Calculated properties

We ran GGA-PBEsol on perovskite-phase CaTiO3 with Bi occupying 1 of the Ca sites and Sc occupying 1 of the Ti sites in 8 formula units (one quasi-random atomic arrangement, lattice vectors frozen at their stress-free values, symmetry P1, pseudo-cubic axes a, b, c from shortest to longest, one domain at 0 K) (remark: the same calculation in r2SCAN+rVV10 missed its lab check; the perovskite cell's tilts and polarity may come from its cation order; functionals disagree on how polar it is; seems to include a switch that may be irreversible; the cell is polar, so this may be a frozen ferroelectric's response; r2SCAN+rVV10 overestimates undoped CaTiO3's permittivity) and found that its effective dielectric constant along the b axis over a ±1 MV/cm field range is 168, its induced polarization along b at 1 MV/cm (stiffer sense) is 10.79 μC/cm², its stored energy density at 1 MV/cm along the b axis for the stiffer field polarity is 4.80 J/cm³, its field-induced polarization at 1 MV/cm along b in the softer sense is 18.77 μC/cm² and its charged energy density for a b-axis field of 1 MV/cm with the dielectrically softer polarity is 7.01 J/cm³.
We ran r²SCAN on the C-C pair (C_{i}–C_{i}) in diamond (carbon) (charge 0, C1 symmetry, local vibrational mode: the 3rd highest of 5 found about its light atoms, mostly of atoms other than the defect's C and C) (remark: the defect has a further local mode, which wasn't calculated) and found that its Δω_harm (¹²C→¹³C at both defect C atoms) is -6.5 cm⁻¹ and its Δω_harm (¹²C→¹³C, one C at 1.28 Å from defect C) is -32.2 cm⁻¹.
We ran HSE06 ΔSCF on r²SCAN geometries on the In-F pair (In_{Ga}–F_{N}) in wurtzite gallium mononitride (space group P63mc, no. 186) (charge 0, atom: In with 3 N at 2.17 to 2.19 Å, 1 F at 2.74 Å and 1 Ga at 2.80 Å, part of the defect) (remark: such values missed their lab check, which had only other elements) and found that its In 3d core-level shift with respect to In_Ga in the 0 charge state is -0.51 eV.
When the aqueous cleavage of the Si-Si bond of SiH-Si at a corner of a ten-atom cage cut from silicon and capped with H, as on a (111) face (a cluster model of silicon) by water (helped by H3PO4) (3 further explicit waters, etchant at 1 mol/L, a second alternative to the lowest path found, direct path with no adduct) is calculated with r²SCAN-D4/SMD//B3LYP-D4 (remark: this method missed its lab check), the ΔG‡(25 °C, largest rise from reactants or any earlier minimum) is 158.9 kJ mol⁻¹.
We ran r²SCAN ΔSCF on an In atom (with a share of the trapped electrons; neighbours O at 2.22, 2.23 and 2.26 Å; H at 1.82 Å; nearest metal In at 2.84 Å; 1.82 Å from the defect) at an O vacancy with one H 2.5 Å away (charge -1; as H on metal; the missing O was bonded to 4 In; the metals nearest to the vacant site are In at 1.9 Å, In at 2.0 Å, In at 2.5 Å, In at 2.7 Å and Ga at 3.6 Å) in low-density amorphous InGaZnO4 (5.53 g/cm³) (remark: not checked against measurements; a learned potential made the glass; metals trap two of the electrons, and in HSE06 such forms are almost never as stable as charge +1; includes a lasting rearrangement of the glass; without the cell's charged background, about 0.2 eV higher per unit of positive charge) and found that its EB(In 3d) − ⟨EB(In 3d, defect-free film)⟩ is -0.25 eV.
When a Ga atom (bonded to 5 O; 3.74 Å from the defect) at an O vacancy (charge +2; the missing O was bonded to 4 Ga; nearest metals Ga at 2.1 Å, Ga at 2.2 Å, Ga at 2.3 Å, Ga at 2.5 Å and Ga at 3.4 Å) in amorphous Ga2O3 is calculated with r²SCAN (remark: such values missed their lab check; a learned potential made the glass), the gallium-71 quadrupolar coupling C_Q is 16.2 MHz and the electric field gradient asymmetry parameter is 0.57.
When an O atom (bonded to 2 Ga and 2 Zn; 3.07 Å from the defect) at an O vacancy holding one H (charge -1; as H on metal; the missing O was bonded to 2 Ga and 1 Zn; nearest metals Ga at 1.7 Å, Zn at 1.9 Å, Ga at 2.5 Å, Zn at 3.2 Å and Ga at 3.3 Å) in a-InGaZnO (In:Ga:Zn = 1:3:6) is calculated with LAK on r²SCAN geometries (remark: such values missed their lab check; a learned potential made the glass; it may ionize in a larger cell; metals trap two of the electrons, and in HSE06 such forms are almost never as stable as charge +1), the ¹⁷O QCC (C_Q) is 2.45 MHz.
When subsurface interstitial N under the stepped Ru(10-15) surface (the most weakly bound atom of an adsorbed layer of 9.9 N atoms/nm² (10 per cell), with the others left on the surface, most stable site up to 2.15 Å deep) is calculated with rev-vdW-DF2 (remark: this method missed its lab check on pure metals; reference state: metastable, as a structure with two adatoms bonded lies lower), the energy referenced to nitrogen adsorbed on the surface is 0.02 eV.
When an O atom (bonded to 2 Ga and 2 Zn; 3.65 Å from the defect) at interstitial H (charge -1; as a hydroxyl; nearest metals Zn at 2.4 Å, Ga at 2.5 Å, Ga at 2.6 Å, Zn at 2.7 Å and Ga at 3.0 Å) in a-Ga-Zn-O (cation ratio Ga:Zn = 1:1) is calculated with LAK on r²SCAN geometries (remark: such values missed their lab check; a learned potential made the glass; metals trap two of the electrons; includes a lasting rearrangement of the glass), the ¹⁷O QCC (C_Q) is 2.03 MHz.
When S diffusion in bulk fcc Ir is calculated with GGA-PBEsol (remark: the same calculation in r2SCAN missed its lab check), the total activation energy for diffusion is 3.02 eV.
We ran r²SCAN on I trapped at a vacancy of Ti in TiAl3 (space group I4/mmm) (I next to 3 Ti and 9 Al, one Al atom moved from its own site to a site of Ti) and found that its minimum I-Ti distance is 2.80 Å, its minimum I-Al distance is 2.83 Å and its off-center displacement of I from the vacancy at the nearest ideal Al site is 0.10 Å.
When the reaction S-H* + WF6 → S-WF5* + HF (first ligand exchange) on Ge(100)-(2×1) with SH-Ge-Ge-H dimers, all oriented the same way along the row (surface supercell of 1.28 nm²) is calculated with RPBE//r²SCAN+rVV10 (remark: not checked against measurements), the energy of adsorption before reaction, with negative values for bound states is 0.30 eV, the reaction energy from separated reactants to separated products is 0.89 eV, the product-complex energy relative to the separated reactants (products adsorbed, not yet desorbed) is 1.41 eV and the energy cost of desorbing the gaseous product from the surface is -0.52 eV.
We ran rev-vdW-DF2 on Pd in place of one Ta atom 0.6 Å below the N-terminated ε-TaN(10-11) surface (remark: this method missed its lab check on pure metals; reference state: metastable, as a structure with a displaced host atom lies over 1 eV lower) and found that its ΔE_seg (this site minus the equivalent site at 3.7 Å depth) is -3.60 eV.
We ran GGA-PBEsol on Mg migration by the vacancy mechanism in Nb (space group Im-3m) (path: the lowest for long-range travel, on Nb's site, paired with a vacancy of Nb) and found that its activation barrier for hopping is 0.61 eV.
When B on Al's site next to Zr on Al's site in wurtzite AlN (space group P63mc) (charge 0, spin 1/2, about C1 symmetry, nucleus: Al with 4 N at 1.89 to 1.91 Å, 5.31 Å from the atom with the most spin) is calculated with r²SCAN on HSE06 geometries, the integrated spin magnetization in the atom's Voronoi volume is 0.005 electrons.
We ran HSE06 on r²SCAN geometries on an O atom (bonded to 4 In; 2.99 Å from the defect) (the higher in coupling of 2 such) at an O vacancy with one H 2.8 Å away (charge -1; as H on metal; the missing O was bonded to 2 In and 1 Zn; the metals nearest to the vacant site are In at 1.8 Å, Zn at 1.9 Å, In at 2.5 Å, Zn at 2.7 Å and In at 3.6 Å) in amorphous In-Zn oxide (In:Zn = 5:1) (remark: such values missed their lab check; a learned potential made the glass; it may ionize in a larger cell; metals trap two of the electrons, and in HSE06 such forms are almost never as stable as charge +1) and found that its ¹⁷O QCC (C_Q) is 2.44 MHz.